{"compound": "W4MoC5", "space_group": "P-6m2, hexagonal", "system": "O-on-C substitution (site 1 of 3), O doping level: 5%", "method": "DFT (r2SCAN)", "lattice constant a [Å]": 2.912, "c-axis length [Å]": 14.17, "mean distance between the dopant and its 6 nearest neighbours [Å]": 2.232, "volumetric strain based on volume per atom [%]": 0.050}
{"compound": "YPt2Ni3", "space_group": "P6/mmm", "method": "PET-OMat-S (machine-learned potential)", "C44 [GPa]": 64.43, "Poisson's ratio (Hill)": 0.311, "isotropic aggregate VP [km/s]": 4.622, "aggregate shear-wave velocity VS [km/s]": 2.419, "ΘD (elastic) [K]": 322.7}
{"compound": "ScGeTe(100)", "space_group": "P4/nmm, tetragonal", "system": "t_film = 17.2 Å", "method": "HSEsol", "remark": "doubtful: it includes the strain energy of another functional's geometry", "surface energy [J/m^2]": 1.09}
{"compound": "Ta3W2Mo", "space_group": "Pm, monoclinic", "system": "neutral W-site vacancy (8-fold site), vs. pure elements, 36 atoms/cell", "method": "MACE-MPA-0 (machine-learned potential)", "defect formation enthalpy ΔHf [eV]": 3.86}
{"compound": "Cd6HgS5Se2", "space_group": "R3m, rhombohedral", "system": "neutral Se-site vacancy (next to 1 Cd and 3 Hg), vs. pure elements, 42 atoms/cell", "method": "vdW-DF-cx", "remark": "doubtful: it includes the strain energy of another functional's geometry", "defect formation enthalpy ΔHf [eV]": 1.47}
{"compound": "ZnSiO3", "space_group": "Ibam", "system": "V substituting for Zn, 1 in 8", "method": "DD-PBE0", "theoretical E_gap (HOMO-LUMO) [eV]": 3.826, "cell spin magnetic moment [μB]": 3, "largest on-site spin moment [μB]": 2.304}
{"compound": "MoIr2Co", "space_group": "Amm2, orthorhombic", "method": "DFT-PBEsol", "average DOS within approximately ±0.4 eV of the Fermi level [states/eV per atom]": 0.749, "spin polarization ratio near the Fermi energy [%]": 2.68, "largest on-site spin moment [μB]": 0.551}
{"compound": "Y2CSe", "space_group": "R-3m, rhombohedral", "method": "hybrid DFT (HSE06)", "mean atomic volume [Å3/atom]": 20.1}
{"compound": "SrCu4Ga4(101)", "space_group": "I4/m, tetragonal", "system": "t_film = 7.9 Å", "method": "DFT-PBEsol", "workfunction [eV]": 4.40}
{"compound": "GeBiTe3", "space_group": "C2/m, monoclinic", "method": "PET-OMat-S (machine-learned potential)", "Voigt–Reuss–Hill shear modulus [GPa]": 14.93, "VRH Young's modulus [GPa]": 38.26, "Poisson's ratio (Hill)": 0.282, "isotropic aggregate VP [km/s]": 2.691, "aggregate shear-wave velocity VS [km/s]": 1.484, "ΘD (elastic) [K]": 154.2}
{"compound": "K2NaTiOF5(100)", "space_group": "I4mm, tetragonal", "system": "t_film = 8.8 Å", "method": "DFT-PBEsol", "E_vac − E_CBM [eV]": 3.03}
{"compound": "CaRh2GeP(100)", "space_group": "I4mm, tetragonal", "system": "t_film = 6.0 Å", "method": "MS0", "workfunction [eV]": 3.95}
{"compound": "BaTiO3", "space_group": "Amm2", "system": "neutral O vacancy (next to 2 Ti), 30-atom cell, from the pure elements", "method": "DFT (r2SCAN)", "defect formation enthalpy ΔHf [eV]": 5.98}
{"compound": "NbMo4", "space_group": "I4/m, tetragonal", "method": "DFT (LDA)", "average DOS within approximately ±0.2 eV of the Fermi level [states/eV per atom]": 0.542}
{"compound": "indium monotelluride-II", "system": "Ta-on-In substitution, 1 of 16 replaced", "method": "hybrid DFT (HSE06)", "substitution energy E_sub [eV]": 0.82}
{"compound": "MgNiSi", "space_group": "P4/nmm, tetragonal", "system": "Cu-on-Ni substitution, 1 of 8 replaced", "method": "SevenNet-0 (machine-learned potential)", "substitution energy E_sub [eV]": 0.84}
{"compound": "Al6As5Sb", "space_group": "Pm, monoclinic", "method": "r2SCAN0", "theoretical largest spacing between adjacent energy levels near the Fermi level [eV]": 2.446, "theoretical E_gap (HOMO-LUMO) [eV]": 2.446}
{"compound": "chalcopyrite MgSiP2", "space_group": "I-42d", "system": "Y substituting for Mg, 1 in 10", "method": "DFT (r2SCAN)", "remark": "doubtful", "cell spin magnetic moment [μB]": 0.290, "largest on-site spin moment [μB]": 0.047}
{"compound": "Rb2HgGeSe4(100)", "space_group": "I-4, tetragonal", "system": "t_film = 7.7 Å", "method": "mBEEF", "E_vac − E_CBM [eV]": 3.72}
{"compound": "TaVRh6", "space_group": "P4/mmm, tetragonal", "system": "Hf-on-Ta substitution, 1 of 4 replaced", "method": "DFT-PBEsol", "substitution energy E_sub [eV]": -0.54}
{"compound": "TiAuAl(110)", "space_group": "I4mm, tetragonal", "system": "t_film = 4.1 Å", "method": "DFT (r2SCAN)", "surface energy [J/m^2]": 1.53}
{"compound": "TiVO4(001)", "space_group": "Pmma, orthorhombic", "system": "t_film = 9.4 Å", "method": "DFT (r2SCAN)", "surface energy [J/m^2]": 1.58}
{"compound": "K3F2Br", "space_group": "Immm, orthorhombic", "method": "hybrid DFT (HSE06)", "theoretical minimum vertical band gap [eV]": 5.840}
{"compound": "Hf3TiS8", "space_group": "R-3m, rhombohedral", "method": "MACE-MPA-0 (machine-learned potential)", "bulk modulus B0 [GPa]": 50}
{"compound": "CoNi4Cu3(11-20)", "space_group": "P3m1, trigonal", "system": "t_film = 6.2 Å", "method": "DFT-PBEsol", "magnetic moment [Bohr magnetons per atom]": 0.52}
{"compound": "Li2BaAs2", "space_group": "I4/mmm, tetragonal", "method": "hybrid DFT (HSE06)", "mean atomic volume [Å3/atom]": 21.9}
{"compound": "YMn6Ge6(10-11)", "space_group": "P6/mmm, hexagonal", "system": "t_film = 3.9 Å", "method": "DFT (r2SCAN)", "workfunction [eV]": 4.50}
{"compound": "Li2Ba2ZrS5(010)", "space_group": "C2/m, monoclinic", "system": "t_film = 4.0 Å", "method": "mTASK", "E_vac − E_CBM [eV]": 1.53}
{"compound": "Sc5P4O", "space_group": "I4, tetragonal", "system": "Ta-on-Sc substitution (13-fold site), Ta doping level: 5%", "method": "DFT (r2SCAN)", "average DOS within approximately ±0.4 eV of the Fermi level [states/eV per atom]": 0.269}
{"compound": "Pd5BiSe", "space_group": "P4/mmm, tetragonal", "system": "neutral Pd antisite on the Bi site, vs. pure elements, 28 atoms/cell", "method": "DFT (r2SCAN)", "defect formation enthalpy ΔHf [eV]": 0.87}
{"compound": "BaSrSi(110)", "space_group": "F-43m, cubic", "system": "t_film = 5.5 Å", "method": "N12-SX", "theoretical energy gap [eV]": 0.61}
{"compound": "HfTiV2Mo8", "space_group": "Pmm2, orthorhombic", "method": "DFT (r2SCAN)", "mean atomic volume [Å3/atom]": 16.7}